DFT results

MnTiW [I4mm, no. 107] / DFT (r2SCAN) / DOS(EF) (with SOC) 0.39 per eV per atom / cohesive energy including spin-orbit coupling 5.18 eV per atom
CaHfSb2 [R-3m, no. 166] / r2SCAN+rVV10 / optical reflectivity R at 450 nm 32 % / optical reflectivity R at 550 nm 32 % / optical reflectivity R at 633 nm 46 % / optical reflectivity R at 650 nm 49 %
KNdO8S2 [P2_1/c, no. 14] / DFT (r2SCAN) / ΔEf -2.27 eV per atom
GeNi2Se4 [Pnma, no. 62] / r2SCAN shifted to the HSE06 gap / long-wavelength index of refraction 3.28 / optical permittivity ε_opt 10.8 / refractive index n (λ = 589 nm) 4.40 / optical birefringence (λ → ∞) 0.183 / birefringence (λ = 589 nm) 0.069 / direct-transition absorption onset at α = 1 × 10⁴ cm⁻¹ 1.83 eV